Simulation summary

rev-vdW-DF2 run on Ge2Te3 (P-31m) finished: formation energy = 0.0 eV atom⁻¹
r2SCAN run on YPdGa (Pnma, no. 62) finished: formation energy = -0.9 eV atom⁻¹
r2SCAN run on V3Te2 (I4/mmm, no. 139) finished: formation energy = -0.3 eV atom⁻¹
r2SCAN run on Zn3MnSe4 (P-43m, no. 215) finished: formation energy = -0.9 eV atom⁻¹